{"compound": "LuCuIn", "space_group": "P-62m", "method": "r2SCAN", "electric field gradient V_zz at Lu [×10²¹ V/m²]": -7.91, "asymmetry parameter of the electric field gradient at Lu": 0.66, "magnitude of the Lu quadrupole coupling constant [MHz]": 668, "highest-frequency Lu NQR line [MHz]": 136, "electric field gradient V_zz at In [×10²¹ V/m²]": -6.82, "asymmetry parameter of the electric field gradient at In": 0.23}
{"compound": "CsAgRu2O8", "space_group": "R-3", "method": "r2SCAN", "electric field gradient V_zz at Cs [×10²¹ V/m²]": 3.13, "asymmetry parameter of the electric field gradient at Cs": 0.00, "magnitude of the Cs quadrupole coupling constant [MHz]": 0.260, "highest-frequency Cs NQR line [MHz]": 0.056, "electric field gradient V_zz at Ag [×10²¹ V/m²]": 0.64, "asymmetry parameter of the electric field gradient at Ag": 0.00}
{"compound": "Gd2O2Se", "space_group": "P-3m1", "method": "r2SCAN", "electric field gradient V_zz at Gd [×10²¹ V/m²]": -0.75, "asymmetry parameter of the electric field gradient at Gd": 0.01, "magnitude of the Gd quadrupole coupling constant [MHz]": 23.1, "highest-frequency Gd NQR line [MHz]": 11.5, "electric field gradient V_zz at O [×10²¹ V/m²]": -1.69, "asymmetry parameter of the electric field gradient at O": 0.01}
{"compound": "trigonal HfZrP₂", "space_group": "P-3m1, #164", "method": "r2SCAN", "electric field gradient V_zz at Hf [×10²¹ V/m²]": -8.43, "asymmetry parameter of the electric field gradient at Hf": 0.00, "magnitude of the Hf quadrupole coupling constant [MHz]": 687, "highest-frequency Hf NQR line [MHz]": 147, "electric field gradient V_zz at Zr [×10²¹ V/m²]": -3.07, "asymmetry parameter of the electric field gradient at Zr": 0.00}
{"compound": "orthorhombic Cr₄As₃P", "space_group": "Pmm2, #25", "method": "r2SCAN", "electric field gradient V_zz at P [×10²¹ V/m²]": -0.27, "asymmetry parameter of the electric field gradient at P": 0.89}
{"compound": "HfNb3V8", "space_group": "P3m1", "method": "r2SCAN", "electric field gradient V_zz at Hf [×10²¹ V/m²]": 6.35, "asymmetry parameter of the electric field gradient at Hf": 0.00, "magnitude of the Hf quadrupole coupling constant [MHz]": 517, "highest-frequency Hf NQR line [MHz]": 111}
{"compound": "monoclinic Sr₃Zn₄In₂", "space_group": "C2/m, #12", "method": "r2SCAN", "electric field gradient V_zz at In [×10²¹ V/m²]": 13.2, "asymmetry parameter of the electric field gradient at In": 0.45, "magnitude of the In quadrupole coupling constant [MHz]": 247, "highest-frequency In NQR line [MHz]": 40.5}
{"compound": "CrB-type NbB", "method": "r2SCAN", "electric field gradient V_zz at Nb [×10²¹ V/m²]": 2.48, "asymmetry parameter of the electric field gradient at Nb": 0.11, "magnitude of the Nb quadrupole coupling constant [MHz]": 19.2, "highest-frequency Nb NQR line [MHz]": 3.19, "electric field gradient V_zz at B [×10²¹ V/m²]": 0.27, "asymmetry parameter of the electric field gradient at B": 0.97}
{"compound": "tetragonal Nb₂RhSi₂", "space_group": "P4/mbm, #127", "method": "r2SCAN", "electric field gradient V_zz at Si [×10²¹ V/m²]": 1.85, "asymmetry parameter of the electric field gradient at Si": 0.63}
{"compound": "hexagonal Fr₂KAs", "space_group": "P6₃/mmc, #194", "method": "r2SCAN+rVV10", "electric field gradient V_zz at Fr [×10²¹ V/m²]": -9.14, "asymmetry parameter of the electric field gradient at Fr": 0.00, "electric field gradient V_zz at K [×10²¹ V/m²]": 4.24, "asymmetry parameter of the electric field gradient at K": 0.00, "magnitude of the K quadrupole coupling constant [MHz]": 6.18, "highest-frequency K NQR line [MHz]": 3.09}
{"compound": "triclinic BaLaZnRuO₆", "space_group": "P1, #1", "method": "r2SCAN", "electric field gradient V_zz at Ru [×10²¹ V/m²]": -0.47, "asymmetry parameter of the electric field gradient at Ru": 0.78, "magnitude of the Ru quadrupole coupling constant [MHz]": 5.20, "highest-frequency Ru NQR line [MHz]": 1.43}
{"compound": "monoclinic Ag₂Zn₃Al", "space_group": "C2/c, #15", "method": "r2SCAN", "electric field gradient V_zz at Ag [×10²¹ V/m²]": -1.31, "asymmetry parameter of the electric field gradient at Ag": 0.58, "electric field gradient V_zz at Al [×10²¹ V/m²]": 0.76, "asymmetry parameter of the electric field gradient at Al": 0.67, "magnitude of the Al quadrupole coupling constant [MHz]": 2.71, "highest-frequency Al NQR line [MHz]": 0.757}
{"compound": "monoclinic Fe₂Pd₈Ge", "space_group": "C2/m, #12", "method": "r2SCAN", "electric field gradient V_zz at Fe [×10²¹ V/m²]": -1.89, "asymmetry parameter of the electric field gradient at Fe": 0.06, "electric field gradient V_zz at Ge [×10²¹ V/m²]": -5.80, "asymmetry parameter of the electric field gradient at Ge": 0.67, "magnitude of the Ge quadrupole coupling constant [MHz]": 27.5, "highest-frequency Ge NQR line [MHz]": 4.41}
{"compound": "DyAgZrS4", "space_group": "Imma", "method": "r2SCAN", "electric field gradient V_zz at Ag [×10²¹ V/m²]": 0.51, "asymmetry parameter of the electric field gradient at Ag": 0.32, "electric field gradient V_zz at Zr [×10²¹ V/m²]": -3.59, "asymmetry parameter of the electric field gradient at Zr": 0.17, "magnitude of the Zr quadrupole coupling constant [MHz]": 15.3, "highest-frequency Zr NQR line [MHz]": 4.56}
{"compound": "tetragonal Tl₂BaP₄O₁₂", "space_group": "I-4, #82", "method": "r2SCAN", "electric field gradient V_zz at P [×10²¹ V/m²]": -8.02, "asymmetry parameter of the electric field gradient at P": 0.62}
{"compound": "rhombohedral Cu₂NiTi₃S₈", "space_group": "R-3m, #166", "method": "r2SCAN", "electric field gradient V_zz at Cu [×10²¹ V/m²]": 1.43, "asymmetry parameter of the electric field gradient at Cu": 0.00, "magnitude of the Cu quadrupole coupling constant [MHz]": 7.60, "highest-frequency Cu NQR line [MHz]": 3.80, "electric field gradient V_zz at Ni [×10²¹ V/m²]": 0.67, "asymmetry parameter of the electric field gradient at Ni": 0.00}